Simulation summary

* RbKCu2H4 [F-43m]: DFT-PBEsol orientationally averaged effective hole mass (harmonic average) 0.632 mₑ
* C2HgN2Se2 [C2/m], P = 0.5 GPa: GLLB-SC orientationally averaged effective hole mass (harmonic average) 1.134 mₑ
* C22H18O2 [P-1]: rVV10 (remark: doubtful) orientationally averaged effective hole mass (harmonic average) 3.850 mₑ
* C4H6N2O4 [P-1], P = 3 GPa: r²SCAN+D3(BJ)-ATM (remark: doubtful) orientationally averaged effective hole mass (harmonic average) 3.008 mₑ
* InSiTe3, two-dimensional (2D) nanosheet, ε_biax = -1.5% in plane: DFT-PBEsol (remark: doubtful) orientationally averaged effective hole mass (harmonic average) 0.261 mₑ
* Ge2N2O [Cmc21], +3.38% shear strain between [100] and [010]: rMGGAC (remark: doubtful) orientationally averaged effective hole mass (harmonic average) 1.533 mₑ
* Lu2ScAlO6 [C2/m], uniaxial strain ε = -3% along [010]: DFT-PBEsol orientationally averaged effective hole mass (harmonic average) 1.101 mₑ, E_strain 8.239 meV/atom, σ_uniaxial (tensile > 0) -8.040 GPa
* LiHg2GaSe4 [I-4]: DFT-PBEsol orientationally averaged effective hole mass (harmonic average) 0.227 mₑ, shear modulus (VRH average) 15.29 GPa, E_VRH 41.11 GPa, elastic stiffness coefficient c11 56.51 GPa, elastic stiffness coefficient c12 39.27 GPa
* Ge2Nb2O7 [C2/m]: DFT-r2SCAN orientationally averaged effective hole mass (harmonic average) 0.755 mₑ
* SO3 [P2_1/c]: rev-vdW-DF2 orientationally averaged effective hole mass (harmonic average) 3.536 mₑ, median optical transition energy 10.13 eV
* C8H6Se2 [P2_1/c], P = 3 GPa: GLLB-SC orientationally averaged effective hole mass (harmonic average) 2.223 mₑ
* CsRbMgI4 [Cmcm]: r²SCAN+rVV10 orientationally averaged effective hole mass (harmonic average) 1.172 mₑ